First-principles data

## CaGe$_{2}$LaPd$_{4}$ (space group P$\bar{6}$m2), (11$\bar{2}$0) surface plane, 6.5 Å thin film
HSE06 results
theoretical bandgap energy: 0.00 eV

## CoGaMo (space group I4mm), (100) surface plane, 11.0 Å thin film
HSE06 results
theoretical bandgap energy: 0.00 eV

## chalcopyrite copper thiogallate (space group I$\bar{4}$2d)
LDA results
theoretical bandgap energy: 1.06 eV
experiment: band gap = 2.4 eV (chalcopyrite, 300 K)

## Al$_{3}$Ir (space group P6$_{3}$/mmc), (0001) surface plane, 15.5 Å thin film
LDA results
theoretical bandgap energy: 0.00 eV